Simulation summary

Crystal	Case	Functional	Remark	Quadrupole coupling C_Q of ¹¹⁵In [MHz]
low-density amorphous InGaZnO4 (5.24 g/cm³)	In atom (bonded to 4 O; 1.81 Å from the defect) at an O vacancy (charge +2; the missing O was bonded to 1 In, 1 Ga and 1 Zn; nearest metals In at 1.8 Å, Zn at 2.1 Å, Ga at 2.5 Å, Zn at 2.8 Å and Zn at 3.1 Å)	LAK on r2SCAN geometries	such values missed their lab check, which had only other elements; a learned potential made the glass; includes a lasting rearrangement of the glass	-145